Crystal  Space group  Case  expt.  Functional  Remark  Result
InGa2N3  #156  -  -  DFT (LDA)  -  heat of formation -0.54 eV atom⁻¹
rock salt scandium mononitride  #225  +2% uniaxial strain parallel to [001]  unstrained ScN (rock-salt, Fm-3m): smallest direct gap 2.1 eV  hybrid DFT (HSE06)  doubtful: the step to a band edge, which was taken from another method's bands, may not hold here  calculated E_g (direct) 2.006 eV
HfTa2NbC4  #160  -  -  rVV10  doubtful: it includes the strain energy of another functional's geometry  heat of formation -0.67 eV atom⁻¹
lithium iridate (Li2IrO3)  #12  +2% uniaxial strain parallel to [001]  -  DFT (PBEsol)  -  lattice parameter a 9.797 Å; unit-cell edge length b 5.960 Å; c lattice constant 5.359 Å; mass per unit volume 5.483 g/cc; average nearest-neighbor distance ⟨d_NN⟩ 1.873 Å; minimum distance from O to its nearest neighbors 1.791 Å
Mg2CdO3  #164  -  -  DFT (PBEsol)  -  m_e* 0.27 m_0
TiSnO4  #166  -  -  rigid-ion Morse (force field)  doubtful: it relaxed to a cell whose proportions differ from the given one's by over 8%  volume per atom 10.4 A^3/atom
GeSi2  #164  -2.4% uniaxial strain parallel to [1-100]  -  rSCAN  -  orientationally averaged effective hole mass (harmonic average) 0.178 m_0; strain energy E_s 6.350 meV per atom; longitudinal stress in uniaxial tension (+) or compression (−) -4.025 GPa
CoFe  Cmmm  +3% uniaxial strain along [100]  -  MEAM (force field)  -  strain energy E_s 2.897 meV per atom; longitudinal stress in uniaxial tension (+) or compression (−) 2.636 GPa